Simulation summary

* Ba₂CaYTe₄ (space group No. 10): r²SCAN+rVV10 density of states at the Fermi level 0.28 per eV per atom
* BaLaAuSe₃ (space group No. 63): r²SCAN+rVV10 ΔE_f -1.81 eV atom⁻¹